With rev-vdW-DF2, we obtain for the sublimation Mg2(dmamp)2(acac)2(s) → Mg2(dmamp)2(acac)2(g) (P-1 molecular crystal with 1 formula unit in the primitive unit cell) (remark: this method missed its lab check on differences between like compounds) a Δ_subE_ZPE of -5.7 kJ mol⁻¹. With rev-vdW-DF2, we obtain for the sublimation of 1/2 W2Br8S2(s) to WBr4S(g) (P21/c molecular crystal with 2 formula units in the primitive unit cell) (remark: this method missed its lab check on differences between like compounds) a Δ_subE_ZPE of -1.7 kJ mol⁻¹. Calculations on the sublimation 1/2 Al2(C5H10N)2H4(s) → AlC5H12N(g) (C5H10N has SMILES C1CC[N-]CC1) (molecular crystal, space group P21/c, 2 formula units per primitive cell) with rev-vdW-DF2 (remark: this method missed its lab check on differences between like compounds) yield a Δ_subE_ZPE of -6.7 kJ mol⁻¹. Calculations on the sublimation Zr2(C6H18N4Si)2(NMe2)4(s) → Zr2(C6H18N4Si)2(NMe2)4(g) (C6H18N4Si has SMILES CN(C)[Si]([N-2])(N(C)C)N(C)C) (C2/c molecular crystal with 2 formula units in the primitive unit cell) with rev-vdW-DF2 (remark: this method missed its lab check on differences between like compounds) yield a Δ_subE_ZPE of -2.9 kJ mol⁻¹. With rev-vdW-DF2, we obtain for the sublimation Zr2(thd)2(OiPr)6(s) → Zr2(thd)2(OiPr)6(g) (molecular crystal, space group P-1, 1 formula unit per primitive cell, an ordered model of a disordered crystal) (remark: this method missed its lab check on differences between like compounds) a Δ_subE_ZPE of -2.0 kJ mol⁻¹. Calculations on solid C3H6Cl6Ge3 (SMILES [Cl][Ge]1([Cl])[CH2][Ge]([Cl])([Cl])[CH2][Ge]([Cl])([Cl])[CH2]1) (molecular crystal, space group P-1, Z = 2 in the primitive cell, hypothetical structure based on the Si analogue) with rev-vdW-DF2 (remark: this method missed its lab check on differences between like compounds) yield a Δ_subE_ZPE of -2.4 kJ mol⁻¹. Calculations on solid C8H20Sb2 (SMILES C[CH2][Sb]([CH2]C)[Sb]([CH2]C)[CH2]C) (molecular crystal, space group P-1, 2 formula units per primitive cell) with rev-vdW-DF2 (remark: this method missed its lab check on differences between like compounds; the crystal's bond lengths may be wrong, to judge by measurements) yield a Δ_subE_ZPE of -2.4 kJ mol⁻¹. Calculations on solid-phase BiCl3 (molecular crystal, space group Pnma) with rev-vdW-DF2 (remark: this method missed its lab check on differences between like compounds; the crystal's bond lengths may be wrong, to judge by measurements) yield a Δ_subE_ZPE of -2.1 kJ mol⁻¹. Calculations on solid-phase Ru(C5H5)2 (Pnma molecular crystal, 4 f.u. per primitive cell) with rev-vdW-DF2 (remark: this method missed its lab check on differences between like compounds) yield a Δ_subE_ZPE of -4.1 kJ mol⁻¹. With rev-vdW-DF2, we obtain for solid-phase SbCl5 (molecular crystal, space group C2221) (remark: this method missed its lab check on differences between like compounds) a Δ_subE_ZPE of -1.1 kJ mol⁻¹. With rev-vdW-DF2, we obtain for solid Cu(C11H19O2)(C8H18Si2) (C11H19O2 has SMILES CC(C)CC(=O)C=C([O-])C(C)(C)C, C8H18Si2 has SMILES C[Si](C)(C)C#C[Si](C)(C)C) (molecular crystal, space group P21/c, 4 formula units per primitive cell) (remark: this method missed its lab check on differences between like compounds) a Δ_subE_ZPE of -4.2 kJ mol⁻¹. Calculations on the vaporization of solid Nb2Cl10 to Nb2Cl10(g) (C2/m molecular crystal with 3 formula units in the primitive unit cell) with rev-vdW-DF2 (remark: this method missed its lab check on differences between like compounds) yield a Δ_subE_ZPE of -2.5 kJ mol⁻¹. With rev-vdW-DF2, we obtain for solid C4H11ClGe (SMILES [CH3][Ge]([CH3])([CH3])[CH2]Cl) (molecular crystal, space group Pna21, 4 formula units per primitive cell, hypothetical packing copied from the Si analogue) (remark: this method missed its lab check on differences between like compounds) a Δ_subE_ZPE of -2.8 kJ mol⁻¹. Calculations on solid Gd(iPr-guan)3 (P-1 molecular crystal with 2 formula units in the primitive unit cell) with rev-vdW-DF2 (remark: this method missed its lab check on differences between like compounds) yield a Δ_subE_ZPE of -4.2 kJ mol⁻¹. Calculations on the sublimation 1/2 Co2(CO)8(s) → CoC4O4(g) (molecular crystal, space group P21/m, 4 formula units per primitive cell) with rev-vdW-DF2 (remark: this method missed its lab check on differences between like compounds) yield a Δ_subE_ZPE of -8.2 kJ mol⁻¹. Calculations on the sublimation Zn2(C8H18NO)2(Et)2(s) → Zn2(C8H18NO)2(Et)2(g) (C8H18NO has SMILES CC(CC(C)(C)[O-])N(C)C) (P-1 molecular crystal with 1 formula unit in the primitive unit cell) with rev-vdW-DF2 (remark: this method missed its lab check on differences between like compounds) yield a Δ_subE_ZPE of -3.0 kJ mol⁻¹. Calculations on solid Ni(C7H14NS2)2 (C7H14NS2 has SMILES CCCN(CCC)C(=S)[S-]) (molecular solid with P-1 symmetry, 2-formula-unit primitive cell, idealized ordered version of a disordered crystal) with rev-vdW-DF2 (remark: this method missed its lab check on differences between like compounds) yield a Δ_subE_ZPE of -4.8 kJ mol⁻¹. Calculations on the sublimation 1/2 Cu2(iPr-guan)2(s) → CuC9H20N3(g) (C2221 molecular crystal, primitive cell of 2 formula units) with rev-vdW-DF2 (remark: this method missed its lab check on differences between like compounds) yield a Δ_subE_ZPE of -6.5 kJ mol⁻¹. With rev-vdW-DF2, we obtain for solid Rh(C5Me5)(cod) (molecular crystal, space group P21/c, 4 formula units per primitive cell, hypothetical packing copied from the Co analogue) (remark: this method missed its lab check on differences between like compounds) a Δ_subE_ZPE of -2.4 kJ mol⁻¹. Calculations on the sublimation Al2(OtBu)6(s) → Al2(OtBu)6(g) (molecular crystal, space group P-1, 1 formula unit per primitive cell, hypothetical packing copied from the In analogue, an ordered model of a disordered crystal) with rev-vdW-DF2 (remark: this method missed its lab check on differences between like compounds) yield a Δ_subE_ZPE of -2.8 kJ mol⁻¹. Calculations on solid W(C3H6N2)(CO)5 (C3H6N2 has SMILES [C-]1=[NH+]CCN1) (P-1 molecular crystal with 2 formula units in the primitive unit cell) with rev-vdW-DF2 (remark: this method missed its lab check on differences between like compounds) yield a Δ_subE_ZPE of -4.2 kJ mol⁻¹. With rev-vdW-DF2, we obtain for solid-phase Mn(CO)5Cl (Pnma molecular crystal, 4 f.u. per primitive cell) (remark: this method missed its lab check on differences between like compounds) a Δ_subE_ZPE of -3.4 kJ mol⁻¹. With rev-vdW-DF2, we obtain for solid Sn(S2CNEt2)2(Me)2 (C2/c molecular crystal with 6 formula units in the primitive unit cell) (remark: this method missed its lab check on differences between like compounds) a Δ_subE_ZPE of -3.0 kJ mol⁻¹. With rev-vdW-DF2, we obtain for the vaporization of solid ZnCl2 to ZnCl2(g) (framework structure, space group I-42d, 2 formula units per primitive cell) (remark: this method missed its lab check on differences between like compounds) a Δ_subE_ZPE of -2.4 kJ mol⁻¹.